Calculated properties

[r2SCAN meta-GGA] Co-Ni-Sn compound Co4Ni3Sn7 in P6/mmm: shear modulus = 67 GPa, Young's modulus = 172 GPa
[r2SCAN+rVV10] MgB7 (magnesium heptaboride) in Imma: shear modulus = 196 GPa, Young's modulus = 439 GPa
[r2SCAN meta-GGA] hafnium zirconium tungsten carbide Hf2Zr2WC5 in C2/m: shear modulus = 198 GPa, Young's modulus = 477 GPa
[r2SCAN meta-GGA] yttrium aluminum germanide Y2AlGe in P2_1/m: shear modulus = 54 GPa, Young's modulus = 132 GPa
[r2SCAN+rVV10] scandium tin selenide Sc2SnSe4 in Pnma: shear modulus = 30 GPa, Young's modulus = 75 GPa
[r2SCAN meta-GGA] Lu-Pt-Cu compound LuPt2Cu in P4/mmm: shear modulus = 71 GPa, Young's modulus = 187 GPa
[r2SCAN+rVV10] MoCd8Ag15Si8Te8Se24 in P1: shear modulus = 13 GPa, Young's modulus = 35 GPa
[r2SCAN+rVV10] CdSnAs2 (cadmium tin diarsenide) in Pbam: shear modulus = 19 GPa, Young's modulus = 45 GPa [measured: CdSnAs2 (I-42d): Young's modulus = 75.3 GPa]
[r2SCAN+rVV10] indium gallium aluminum oxide InGa2AlO6 in Pna2_1: shear modulus = 75 GPa, Young's modulus = 198 GPa
[r2SCAN meta-GGA] Ti-Co-Ga compound TiCoGa5 in I4/mmm: shear modulus = 56 GPa, Young's modulus = 144 GPa
[r2SCAN+rVV10] orthorhombic magnesium germanium nitride: shear modulus = 91 GPa, Young's modulus = 231 GPa
[DFT (PBEsol)] tantalum tungsten nitride Ta35WN18 in Cm: shear modulus = 157 GPa, Young's modulus = 402 GPa
[r2SCAN meta-GGA] lanthanum titanium nitride La4Ti26N39 in P-1: shear modulus = 83 GPa, Young's modulus = 214 GPa
[r2SCAN+rVV10] Sr4SiTeSe in Pnma: shear modulus = 17 GPa, Young's modulus = 42 GPa
[r2SCAN meta-GGA] Os6Sc8SrBaSb2 in P4mm: shear modulus = 41 GPa, Young's modulus = 103 GPa
[r2SCAN meta-GGA] ZrAl2 (zirconium dialuminide) in Fd-3m: shear modulus = 104 GPa, Young's modulus = 244 GPa
[r2SCAN meta-GGA] Tl3VO4 in Imm2: shear modulus = 11 GPa, Young's modulus = 30 GPa
[r2SCAN+rVV10] Be4MgSe2S3 in C2: shear modulus = 48 GPa, Young's modulus = 120 GPa
[r2SCAN meta-GGA] Sc-Hf-Re-Al compound ScHfRe3Al in R3m: shear modulus = 84 GPa, Young's modulus = 224 GPa
[r2SCAN meta-GGA] PdZr8Mg6Sc8Ba2C11 in R-3m: shear modulus = 44 GPa, Young's modulus = 110 GPa
[r2SCAN meta-GGA] Pd-Zn compound Pd3Zn23 in R3m: shear modulus = 35 GPa, Young's modulus = 95 GPa
[r2SCAN+rVV10] Zn2Ca6As2Se5 in R-3m: shear modulus = 39 GPa, Young's modulus = 95 GPa
[r2SCAN+U+rVV10] MnCaSbO7 in P-3: shear modulus = 25 GPa, Young's modulus = 64 GPa
[r2SCAN meta-GGA] Nb-Rh-Pd compound Nb9Rh26Pd9 in Cm: shear modulus = 120 GPa, Young's modulus = 311 GPa
[r2SCAN+rVV10] TeSe3 in P3_121: shear modulus = 13 GPa, Young's modulus = 32 GPa
[r2SCAN meta-GGA] YB3F12 in P6_3/m: shear modulus = 17 GPa, Young's modulus = 42 GPa
[r2SCAN meta-GGA] Sn4SbTe2 in R3m: shear modulus = 18 GPa, Young's modulus = 45 GPa
[r2SCAN meta-GGA] tantalum oxide Ta3O in C2/m: shear modulus = 99 GPa, Young's modulus = 262 GPa
[r2SCAN meta-GGA] niobium arsenide Nb3As in Pm-3n: shear modulus = 90.9 GPa, Young's modulus = 235 GPa
[DFT (PBEsol)] TaTi2O2N in Amm2: shear modulus = 159 GPa, Young's modulus = 395 GPa
[r2SCAN meta-GGA] Mg2ScO2(BO3) in Pbam: shear modulus = 79 GPa, Young's modulus = 203 GPa
[r2SCAN+rVV10] VO2F (vanadium dioxide fluoride) in P2_1/c: shear modulus = 28 GPa, Young's modulus = 57 GPa